First-principles data

At the r²SCAN level, triclinic Li10Zn3Ge4O16 [No. 1] shows an energy separation between the two highest valence bands of 0.02 eV. At the r²SCAN level, Sr2IrSi2 [C2/m] shows an average imaginary part of the interband relative permittivity (800–2500 nm) of 16. According to r²SCAN, orthorhombic Ce2Rh3Sn5 [No. 36] has a DOS at E_F with SOC of 0.89 per eV per atom. At the r²SCAN level, monoclinic ScTa2C2 [No. 15] shows a DOS at the Fermi level of 0.37 per eV per atom. According to r2SCAN+rVV10, monoclinic MnTaSe4 [No. 10] has a cell volume per atom of 22.6 Å³ per atom. At the r²SCAN level, monoclinic Sr8PdPt2 [No. 12] shows a number of electrons in occupied 4d states per Pd atom of 9.8, an occupied Pd 4d band center relative to the Fermi level of -3.02 eV, a number of electrons in occupied 5d states per Pt atom of 9.6 and an occupied Pt 5d band center relative to the Fermi level of -2.88 eV. According to r²SCAN, Ir3PdAl4 [P4/mmm] has an Im ε_inter at ħω = 3 eV of 10 and an Im ε_inter at ħω = 5 eV of 6.4. At the r²SCAN level, cubic MnCo3C [No. 221] (remark: metallic, and in good metals electrons carry most of the heat) shows a bulk modulus divided by modulus of rigidity of 2.33, a longitudinal sound velocity v_L of 6.59 km/s, a shear-wave speed c_s of 3.45 km/s, an average sound speed v_avg of 3.85 km/s, a T_Debye of 523 K and a minimum lattice thermal conductivity of 1.6 W m⁻¹ K⁻¹. According to r2SCAN+U, (NH4)2NaCrF6 [Fm-3m] has a V_zz at the Na nucleus of 0.00 ×10²¹ V/m², a V_zz at the Cr nucleus of 0.00 ×10²¹ V/m², a V_zz at the N nucleus of 0.00 ×10²¹ V/m², a V_zz at the H nucleus of 3.24 ×10²¹ V/m², an EFG asymmetry parameter η at the H site of 0.00 and a magnitude of the H quadrupole coupling constant of 0.224 MHz. According to r²SCAN, orthorhombic La2PtIn [No. 63] has a volume-specific absorption cross-section σ_abs/V of a small sphere in H₂O (400–700 nm) of 24 μm²/μm³ and a volume-specific absorption cross-section σ_abs/V of a small sphere in H₂O (700–1350 nm) of 6.4 μm²/μm³. According to r²SCAN, monoclinic K4Ti2(PO4)F9 [No. 14] has a V_zz at the P nucleus of -3.60 ×10²¹ V/m² and an EFG asymmetry parameter η at the P site of 0.11. At the r²SCAN level, rhombohedral Ba3Al(BO3)3 [No. 148] shows an energy separation between the two highest valence bands of 0.00 eV. At the r²SCAN level, hexagonal MoRu3 [No. 187] shows a bare intraband plasma frequency ħω_p of 7.11 eV, a minimum Drude plasma frequency over polarization directions of 6.50 eV, a first (lowest) plasmon energy of 10.95 eV, a −Re(ε)/Im(ε) at a wavelength of 633 nm of 0.11, a solar-weighted absorptance of an optically thick sample of 28 % and a visible light transmittance of a 10 nm film of 7 %. According to r2SCAN+rVV10, triclinic C8H14O12Zn [No. 2] has a number of electrons in occupied 3d states per Zn atom of 10, a mean energy of the filled zinc 3d states measured from the valence band edge of -3.31 eV, a number of electrons in occupied 1s states per H atom of 0.5, a mean energy of the filled hydrogen 1s states measured from the valence band edge of -6.26 eV, a number of electrons in occupied 2p states per C atom of 2.4 and a mean energy of the filled carbon 2p states measured from the valence band edge of -4.90 eV. At the r²SCAN level, monoclinic Pr2ZnPdO6 [No. 14] shows an energy separation between the two highest valence bands of 0.00 eV. At the r²SCAN level, monoclinic zirconium nitride fluoride (ZrNF) [No. 14] shows an electron effective mass of 1.00 m_e.